Computed values

Crystal & Case & Method & Remark & Result \\
\hline
uncovered (111) face of CoSi$_2$ with a terminal silicon–cobalt–silicon trilayer & surface Co atom (bonded to 7 Si, and to In of the adsorbate; 0.6 Å below the adsorbate-free surface's top heavy atom) beside reacted InCl3 (split into Cl2In (on Co and Si) and Cl (on Co and Si)), 0.91 nm⁻² coverage & PBEsol ΔSCF on r2SCAN+rVV10 geometries & its lab check passed, but had no case like this; other products may be lower & core-level Co 2p3/2 binding-energy shift (relative to the substrate's own line) -0.14 eV \\
pristine Co(0001) & surface Co atom (bonded to 9 Co, and to P of the adsorbate; 0.1 Å above the adsorbate-free surface's top heavy atom) beside reacted PH3 (split into PH2 (on Co) and H (on Co)), 1.19 nm⁻² coverage & r2SCAN ΔSCF on r2SCAN+rVV10 geometries & its lab check passed, but had no case like this; other products may be lower; about the mean of a spin-split line & core-level Co 2p3/2 binding-energy shift (relative to the substrate's own line) -0.04 eV; initial-state part of the Co 2p3/2 shift (relative to the substrate's own line) -0.12 eV; final-state (screening) part of the Co 2p3/2 shift (relative to the substrate's own line) 0.08 eV \\